Simulation summary

Task: estimate the rev-vdW-DF2 result for monoclinic ordered Sn0.5Ge0.5Se0.25S0.25Te0.5 (Pm, #6) (SL with (m, n) = (1, 1)).
Answer: mean interatomic distance between selenium and its 3 nearest neighbouring atoms 2.698 Å and mean interatomic distance between sulfur and its 3 nearest neighbouring atoms 2.579 Å

Task: estimate the PBEsol result for monoclinic NiPdSe4 (P2/m, #10).
Answer: mean interatomic distance between selenium and its 3 nearest neighbouring atoms 2.450 Å

Q: What does PBE+D3(BJ) give for monoclinic ordered Hf0.5Zr0.5SeTe (Pm, #6)?
A: The mean interatomic distance between selenium and its 3 nearest neighbouring atoms is 2.666 Å.